First-principles data

Q: What does r2SCAN meta-GGA give for CoFe3Hf2 [P63/mmc]?
A: The largest atomic magnetic moment is 2.55 μ_B, the μ_0M_s is 0.98 T, the abs((N_↑ − N_↓)/(N_↑ + N_↓)) at E_F is 14 % and the E(lowest non-FM order) − E(FM) is 120 meV per magnetic atom.